1. Cu₂Co₃Se₄ in P4̄m2: r²SCAN theoretical lowest direct bandgap 0.63 eV